Simulation summary

| crystal | space group | system | theory | remark | result |
|---|---|---|---|---|---|
| amorphous In-Zn oxide (In:Zn = 1:3) | - | O atom (bonded to 1 In and 3 Zn; to 1 In and 4 Zn without the defect; 3.10 Å from the defect) at an O vacancy (charge +2; the missing O was bonded to 3 In and 1 Zn; nearest metals Zn at 1.7 Å, In at 2.6 Å, In at 2.7 Å, In at 2.8 Å and Zn at 3.2 Å) | LAK on r²SCAN geometries | such values missed their lab check; a learned potential made the glass; includes a lasting rearrangement of the glass | quadrupole coupling C_Q of ¹⁷O 1.23 MHz |
| low quartz (silicon dioxide) | - | iron interstitial, net spin 4 μB at charge +2 and 3 μB at charge +1 | HISS | - | mass-weighted displacement ΔQ between the charge states (+2/+1) 7.22 amu^½ Å; largest displacement of an atom between the charge states (+2/+1) 0.77 Å |
| ZrCp adsorbed on Si-terminated ZrSi2(021) (axes c < a < b) | - | - | rev-vdW-DF2 | - | shortest bond from adsorbate Zr to surface Si 2.65 Å; shortest bond from adsorbate Zr to surface Zr 3.14 Å; longest Zr-C bond length within the adsorbate 2.52 Å; longest C-C bond length within the adsorbate 1.43 Å |
| Y2MgGe2 | P4/mbm, no. 127 | r2SCAN structure | r²SCAN + SOC + Boltzmann transport with a constant mean free path | not checked against measurements | transverse orbital magnetoresistance Δρ/ρ (averaged over three axes, with field times mean free path at 100 T nm) 2.9 %; transverse orbital magnetoresistance Δρ/ρ (averaged over three axes, with field times mean free path at 1000 T nm) 73 %; longitudinal orbital magnetoresistance Δρ/ρ (averaged over three axes, with field times mean free path at 100 T nm) 0.89 %; longitudinal orbital magnetoresistance Δρ/ρ (averaged over three axes, with field times mean free path at 1000 T nm) 16 % |
| shorted thin-film capacitor of wurtzite-structured ZnO(0001) with Nb-terminated NbN(111) as top and bottom electrodes | - | 8 cation planes thick, rock-salt NbN strained to fit the film, single domain, planes counted from the interface that the polarization points away from | r²SCAN+rVV10 | not checked against measurements; an interface reacted | mean cation Bader charge in cation plane 1 1.24 e; mean cation Bader charge in cation plane 2 1.25 e; mean cation Bader charge in cation plane 3 1.26 e; mean cation Bader charge in cation plane 4 1.26 e; mean cation Bader charge in cation plane 5 1.26 e; mean cation Bader charge in cation plane 6 1.27 e |
| otherwise adsorbate-free Ge(001)-2×1 at +1.5% in-plane strain | - | reaction H* + H* → H2(g) (recombinative desorption) at the two atoms of one dimer (Ge-H and Ge-H), 2.64 nm² cell | rev-vdW-DF2//r²SCAN+rVV10 | not checked against measurements | reaction energy (to the separated products) 0.83 eV; reaction energy (to the adsorbed products, before desorption) 0.78 eV; desorption energy of the gaseous product 0.05 eV |
| gas-phase reaction HfF(OMe)3 → HfF(OMe)2 + OMe | - | - | ωB97M(2)//PBE0-D3(BJ) | not checked against measurements | bond dissociation enthalpy at 298 K 492.3 kJ/mol |
| gas-phase dissociation Si(iPr)Cl2 → Si(iPr)Cl + Cl | - | - | r²SCAN-D4//ωB97X-D3(BJ) | not checked against measurements | bond dissociation energy at 0 K 3.74 eV |
| amorphous In-Ga-Zn oxide (In:Ga:Zn = 2:1:1) | - | O atom (bonded to 1 In and 2 Zn at 1.92 to 2.08 Å), defect-free, quenched sample 2 | r2SCAN | such values missed their lab check; a learned potential made the glass | quadrupole coupling C_Q of ¹⁷O 2.63 MHz; field-gradient asymmetry η 0.32 |
| LuPtSn | P-62m | r2SCAN structure | HSE06 | - | mean Fermi velocity 6.54 ×10⁵ m/s |
| gas-phase ligand exchange MoH2Cp2 + Zn(C2H5)2 → MoH(C2H5)Cp2 + ZnH(C2H5) | - | - | r²SCAN-D4//ωB97X-D3(BJ) | not checked against measurements; part of the path wasn't followed, so the barrier may be higher | transition-state enthalpy at 298 K (relative to the separated reactants, singlet path) 138.0 kJ/mol |
| amorphous HfO2 with 6.7 OH/nm² | - | inhibitor layer of butylamine (bound by BuNH2 + OH* → C4H10N* + H2O), 1.19 nm² cell | HSE06-D3(BJ)//r²SCAN+rVV10 | r2SCAN+rVV10 missed its lab check on layers' densities and losses; one patch of a glass that a learned potential made; the full layer is unfavourable at 200 °C and 100 Pa | reaction energy per added molecule (from 3.3 to 4.2 per nm²) 0.30 eV; reaction energy per added molecule (from 4.2 to 5 per nm²) 1.01 eV |
| InAl7N8 | Cm | P on N's site, an ordered alloy, on the 2a site with 4 Al neighbours at a mean 1.94 Å | G₀W₀@r²SCAN + r²SCAN relaxation energies | a charge may not be stable; the host's gap may be too narrow; not converged with the cell's size; not checked against measurements | transition level above valence band (+2/+1) 0.62 eV |
| the reaction N2H4* → NH2NH* + H* on Ir(111) precovered with 3.9 NH per nm² | - | 1.03 nm² cell | RPBE//rev-vdW-DF2 | the layer has a lower arrangement that the search missed; the search may have missed a lower arrangement of the layer; any barrier to entering the layer is left out | energy of the transition state relative to the gas-phase reactant 0.51 eV |
| the aqueous cleavage of the Ge-Ge bond of GeH(GeH3)F-GeH3 (a cluster model of germanium) by HF | - | 3 further explicit waters, etchant at 1 mol/L, associative path | ωB97M-V/SMD//B3LYP-D4 | this method missed its lab check | electronic energy of the reactant complex relative to the separated reactants -28.2 kJ/mol; electronic energy of the first transition state relative to the separated reactants (Ge-F forms and 2 H transfers) -10.7 kJ/mol; electronic energy of the first intermediate relative to the separated reactants (adduct) -11.3 kJ/mol; electronic energy of the second transition state relative to the separated reactants (Ge-Ge breaks) 92.8 kJ/mol; electronic energy of the second intermediate relative to the separated reactants (with the bond broken and a new group on the center) 94.8 kJ/mol; electronic energy of the third transition state relative to the separated reactants (2 H transfers) 97.4 kJ/mol |
| β-Si3N4 (0001) with surface densities of 6.0 nm⁻² for NH2 and 6.0 nm⁻² for NH | - | surface N atom (bonded to 2 H, and to C of the adsorbate; 1.7 Å above the adsorbate-free surface's top heavy atom) beside reacted MeCHO (turned into C2H6NO (with NH2 from the slab, on Si)), coverage 0.67 per nm² | r²SCAN+rVV10 | other products may be lower | shortest bond length N-H 1.01 Å; longest bond length N-H 1.02 Å; bond length N-C (to the adsorbate) 1.44 Å |
| interstitial B at the Σ5 (310)[001] symmetric tilt grain boundary in fluorite CoSi2 | - | 1.12 solute atoms per nm² | PBEsol + Landauer transport | the same calculation in r2SCAN missed its lab check on pure metals' clean boundaries; a lower structure may exist; may not be converged | specific resistance added to the clean boundary's 0.38 fΩ m²; specific resistance 2.61 fΩ m²; mean electron reflection probability 67.8 %; Landauer conductance per area 0.2602 ×10¹⁵ S/m² |
| CH2CH(a) → C2H2(a) + H(a) on NiAl(110)-Al/Ni | - | - | r²SCAN+rVV10//rev-vdW-DF2 | not checked against measurements | reaction energy (each species adsorbed separately) -0.47 eV |
| acac-release step SiHOC(CH3)(CHC(CH3)(O))* ⟶ acac* + SiH* at the Ni(111) surface | - | acac: acetylacetonate | optB88-vdW//rev-vdW-DF2 | not checked against measurements | reaction energy (each species adsorbed separately) 0.38 eV |
| initially bare α-Al2O3(0001), after adsorbing 7.3 HF per nm² | - | 1.37 nm² cell | HSE06//r²SCAN+rVV10 | a rebuilt layer, which a real surface needn't reach | highest occupied level of the slab's upper half (relative to vacuum) -8.78 eV; lowest unoccupied level of the slab's upper half (relative to vacuum) -1.81 eV |
| InCl3 adsorbate on a bare silicon (100) substrate, p(2×2) buckled-dimer surface | - | coverage 0.85 per nm², intact | ωB97M-V//r²SCAN+rVV10 | the same calculation in r2SCAN+rVV10 missed its lab check; partly dissociated, with a bond stretched by over 18%; counts from the monomer, though the vapour can be largely dimers; at best metastable, as a reacted form is lower in r2SCAN+rVV10 | adsorption energy (negative if bound) -3.56 eV |
| Al in place of one Ni atom 1.6 Å below the Ni/Si-terminated NiSi(010) surface | - | axes b < a < c | r²SCAN+rVV10 on rescaled rev-vdW-DF2 geometries | the same calculation in rev-vdW-DF2 missed its lab check on pure metals; metastable, as a structure with a displaced host atom lies lower | substitution energy (Al taken from solid Al, Ni returned to ferromagnetic solid Ni) 1.60 eV; segregation energy (from the like site 5.0 Å deep, negative if this site is favored) -0.51 eV |
| amorphous InGaZnO4 cooled from the melt at 3 K/ps | - | O atom (bonded to 3 In; 3.87 Å from the defect) at interstitial H (charge -1; as H on metal; nearest metals Ga at 1.6 Å, Zn at 1.8 Å, Zn at 2.5 Å, Ga at 2.6 Å and Zn at 2.7 Å) | HSE06 on r²SCAN geometries | such values missed their lab check; a learned potential made the glass; usually not the lowest form at this charge | quadrupole coupling C_Q of ¹⁷O 4.01 MHz |
| Ru (0001), bare | - | reaction HfCp(NMe2)3 → Hf(C5H5)(NMe2)2* + NMe2* (HfCp(NMe2)3 = (cyclopentadienyl)tris(dimethylamido)hafnium) at a full inhibitor layer of butanethiol (bound by BuSH → C4H9S* + ½ H2; 5.7 per nm²), less one molecule per cell,, 1.57 nm² cell | rev-vdW-DF2//r²SCAN+rVV10 | not checked against measurements; from a constrained structure, not a true saddle | transition-state energy (relative to the separated reactants) 4.98 eV; activation barrier (from the adsorbed state) 5.58 eV; shift of the transition-state energy by the inhibitor (inhibited less uninhibited surface, each at its best site) 6.76 eV |